AlAgCu2 [#225]
functional: DFT-PBEsol
bulk modulus: 139 GPa